Computed values

Within PET-MAD-S 1.6 (machine-learned potential), InBSb2 [P-4m2] is found to have a formation energy from the elements of 0.29 eV per atom.

Mn2NiCuSb2 [P-4m2] was studied in DFT-PBE, where its D(E) averaged from about 0.4 eV below to about 0.4 eV above EF equals 0.370 states/eV per atom, its spin polarization ratio near the Fermi energy equals -0.76 % and its max. atomic spin moment ms equals 3.751 μ_B.

A two-dimensional crystal of GaInSe2 (bilayer, 180° twist, Se on top of Ga) was studied in PBE+D3(BJ), where its interlayer binding energy of the bilayer equals 0.298 J/m2.

A two-dimensional crystal of BiSbTe3 (bilayer, one layer rotated by 180°, Te over deeper-lying Te) was studied in DFT (LDA) (remark: doubtful), where its IP equals 5.03 eV.

A two-dimensional crystal of GeSb2S4 was studied in rev-vdW-DF2 (remark: doubtful), where its CBM depth below vacuum equals 5.15 eV.

Within PBE+D3(BJ), a two-dimensional crystal of SnSe2 (parallel-stacked bilayer, Se on top of Se) is found to have an interlayer binding energy of the bilayer of 0.207 J/m2.

Within PET-OMat-S (machine-learned potential), Mn2CuCoSnGe [P-6m2] (1 + 1 superlattice) is found to have a B0 of 106 GPa.

ZnMgO2 [P-4m2] was studied in DFT (LDA), where its average volume per atom equals 11.5 Å³/atom.